Calculated properties

## bare (0001) surface of α-quartz SiO2, capped by siloxane (Si–O–Si) bridges, etch step (*O)3SiF + HF(g) + HF(g) → (*O)2SiF2 + *OH + HF(g) (HF breaking the Si-O back bond, with a second HF as the proton's relay; once the site has reacted with 1 HF), computational cell spanning 1.44 nm² in the surface plane
HSE06-D3(BJ)//r²SCAN+rVV10 with a CCSD(T) cluster correction results
remark: r2SCAN+rVV10 missed its lab check on barriers
activation barrier (from the adsorbed state): 1.04 eV
transition-state energy (relative to the separated reactants): 0.44 eV
reverse barrier (from the adsorbed products): 0.44 eV

## H/Si(110) at a coverage of one H on every top-layer Si atom, etch step (*Si)(*SiH)2SiF + HF(g) + NH3(g) → (*SiH)2SiF2 + *SiH + NH3(g) (HF breaking the Si-Si back bond, with NH3 as the proton's relay), computational cell spanning 1.25 nm² in the surface plane
RPBE//r²SCAN+rVV10 results
remark: r2SCAN+rVV10 missed its lab check on barriers; the saddle may be that of another motion
activation barrier (from the adsorbed state): 1.60 eV
transition-state energy (relative to the separated reactants): 1.07 eV
reverse barrier (from the adsorbed products): 1.70 eV
overall barrier (largest rise from any state to a later one, desorption included): 1.60 eV